Formula & Space group & Functional & Result \\
\hline
Y5Ir2In4 & Pbam & r2SCAN & electron occupation of the 4d subshell per yttrium atom 2.1; normalized first moment of the occupied Y 4d projected density of states about E_F -2.20 eV; electron occupation of the 5d subshell per iridium atom 8.1; normalized first moment of the occupied Ir 5d projected density of states about E_F -2.42 eV; electron occupation of the 5s subshell per indium atom 1.2; normalized first moment of the occupied In 5s projected density of states about E_F -5.79 eV \\
V2Rh3Ir3 & No. 6 & r2SCAN & electron occupation of the 3d subshell per vanadium atom 3.8; normalized first moment of the occupied V 3d projected density of states about E_F -2.37 eV; electron occupation of the 4d subshell per rhodium atom 8.2; normalized first moment of the occupied Rh 4d projected density of states about E_F -3.38 eV; electron occupation of the 5d subshell per iridium atom 7.8; normalized first moment of the occupied Ir 5d projected density of states about E_F -3.70 eV \\
La6AgSi2 & No. 71 & r2SCAN & electron occupation of the 3p subshell per silicon atom 2.9; normalized first moment of the occupied Si 3p projected density of states about E_F -2.02 eV \\
HfZr3C2S2 & No. 156 & r2SCAN & electron occupation of the 5d subshell per hafnium atom 2.9; electron occupation of the 4d subshell per zirconium atom 2.9; normalized first moment of the occupied Zr 4d projected density of states about E_F -3.68 eV; electron occupation of the 2p subshell per carbon atom 3.3; normalized first moment of the occupied C 2p projected density of states about E_F -3.72 eV; electron occupation of the 3p subshell per sulfur atom 4.6 \\
NaUO(PO4) & C2/c & r2SCAN+U & electron occupation of the 6d subshell per uranium atom 1.4; U 6d-band center vs. VBM (occupied states) -5.36 eV; electron occupation of the 5f subshell per uranium atom 2.8; U 5f-band center vs. VBM (occupied states) -0.98 eV; electron occupation of the 3p subshell per phosphorus atom 1.0; P 3p-band center vs. VBM (occupied states) -7.22 eV \\
Mg2CuAu4In & No. 166 & r2SCAN & electron occupation of the 5p subshell per indium atom 2.9; normalized first moment of the occupied In 5p projected density of states about E_F -3.81 eV \\
TaFeRuIr & No. 47 & r2SCAN & electron occupation of the 5d subshell per iridium atom 8.0; normalized first moment of the occupied Ir 5d projected density of states about E_F -3.50 eV \\
SrCaInGa & No. 216 & r2SCAN & electron occupation of the 4p subshell per gallium atom 2.6; normalized first moment of the occupied Ga 4p projected density of states about E_F -1.33 eV \\
MnAu6In & P4/mmm & r2SCAN & electron occupation of the 3d subshell per manganese atom 5.4; normalized first moment of the occupied Mn 3d projected density of states about E_F -3.78 eV; electron occupation of the 5d subshell per gold atom 9.7; normalized first moment of the occupied Au 5d projected density of states about E_F -4.75 eV; electron occupation of the 5s subshell per indium atom 1.4; normalized first moment of the occupied In 5s projected density of states about E_F -6.17 eV \\
chalcopyrite cadmium germanium phosphide & No. 122 & r2SCAN & electron occupation of the 4d subshell per cadmium atom 10; Cd 4d-band center vs. VBM (occupied states) -8.45 eV; electron occupation of the 4s subshell per germanium atom 1.3; Ge 4s-band center vs. VBM (occupied states) -9.98 eV; electron occupation of the 4p subshell per germanium atom 2.4; electron occupation of the 3p subshell per phosphorus atom 4.0 \\
Tl3LaPu2Te6 & No. 12 & r2SCAN+rVV10 & electron occupation of the 6s subshell per thallium atom 1.9; Tl 6s-band center vs. VBM (occupied states) -4.71 eV; electron occupation of the 6p subshell per thallium atom 1.0; electron occupation of the 5d subshell per lanthanum atom 1.8; electron occupation of the 4f subshell per lanthanum atom 0.2; La 4f-band center vs. VBM (occupied states) -1.31 eV \\
HfFe2Al5 & No. 139 & r2SCAN & electron occupation of the 5d subshell per hafnium atom 3.6; normalized first moment of the occupied Hf 5d projected density of states about E_F -2.68 eV; electron occupation of the 3d subshell per iron atom 6.8; normalized first moment of the occupied Fe 3d projected density of states about E_F -2.92 eV; electron occupation of the 3p subshell per aluminum atom 2.3; normalized first moment of the occupied Al 3p projected density of states about E_F -4.13 eV \\